DFT results

[r2SCAN] cubic Ba4Fe3PbO12 [Im-3m, #229]: lattice constant a = 8.055 Å
[MS-PBEl] L12 Ni3Ge [Pm-3m, #221], gold substituting for nickel, with 8.33% gold: density of states within about 0.4 eV of the Fermi level = 0.561 states/eV per atom
[r2SCAN] Ti5TaCo6, (010) thin film, parent-cubic {110} orientation, with a thickness of about 12 Å (remark: doubtful): work function = 4.2 eV
[BEEF-vdW] SrLa4Se5 [I4/mmm], (110) surface, 12.1 Å film: density of states within about 0.2 eV of the Fermi level = 0.684 states/eV per atom
[r2SCAN] Ti6Al2O [P-3m1], (0001) surface, 4.6 Å film: surface energy = 2.4 J/m²
[HSE06] monoclinic Ga3AlP2Sb2 [C2, #5], neutral vacant antimony site, 32 atoms per supercell, pure elements as reference (remark: doubtful: it includes the strain energy of another functional's geometry): formation energy = 3.4 eV
[HSE06] cubic Ca3Cu4Ga4 [I-43m, #217], (001) facet, 11.1 Å thick layer (remark: doubtful: it includes the strain energy of another functional's geometry): surface energy = 1.2 J/m²
[HSE06] Cu2In3Ga [P-4m2]: density of states within about 0.4 eV of the Fermi level = 0.270 states/eV per atom